compound	system	functional	remark	result
low-density amorphous structure of InGaZnO4 at 5.24 grams per cubic centimetre	Ga atom (bonded to 4 O; 3.65 Å from the defect) at interstitial H (charge -1; as H on metal; nearest metals Zn at 1.6 Å, Zn at 1.7 Å, Ga at 3.0 Å, In at 3.1 Å and Zn at 3.1 Å)	HSE06 on r2SCAN geometries	such values missed their lab check; a learned potential made the glass; usually not the lowest form at this charge; includes a lasting rearrangement of the glass; the sign means little, as η is near 1	⁷¹Ga quadrupole coupling constant (C_Q) -13.6 MHz
the gas-phase dissociative electron attachment e⁻ + SnH(OH)3 → Sn(OH)3⁻ + H	-	CCSD(T)//ωB97X-D3(BJ)	not checked against measurements	thermochemical threshold at 0 K 0.05 eV
amorphous Ga2O3	Ga atom (neighbours O at 1.82, 1.91 and 1.92 Å; nearest metal Ga at 2.84 Å; 2.06 Å from the defect) with the most spin in its sphere at interstitial H (charge 0; as a hydroxyl; nearest metals Ga at 2.1 Å, Ga at 2.4 Å, Ga at 2.6 Å, Ga at 2.9 Å and Ga at 3.4 Å)	HSE06 on r2SCAN geometries	a learned potential made the glass; this form is never the stable one in HSE06	l = 0 component of the spin population in the atom's PAW augmentation sphere 0.150 electrons; p-orbital spin population in the atom's PAW sphere 0.131 electrons; local d spin magnetization in the PAW sphere 0.018 electrons
isolated slab with 6 metal-atom layers built from bulk P21/c HfO2 in the (010) orientation	with 1 × (O added as a peroxide) on each face per 26 Å² cell	one-shot HSE06 on r2SCAN+rVV10 orbitals and geometries	not checked against measurements; the k-mesh can miss a band edge	average bulk-based EA of the two surfaces 3.14 eV